Computed values

We ran r2SCAN+rVV10 on a C atom (in a molecule with no bond to the surface; bonded to 2 H, N and C) of intact adsorbed (3-aminopropyl)triethoxysilane on amorphous SiO$_2$ with 4.1 OH groups/nm² (surface concentration Γ = 0.69 nm⁻²) (remark: one small patch, and a learned potential made the glass; the surface is metastable, as it has a lower form) and found that its d_C-H is 1.09 Å, its d_C-N is 1.47 Å, its C–C bond length is 1.52 Å and its vertical distance above the highest heavy atom of the adsorbate-free surface is 1.1 Å.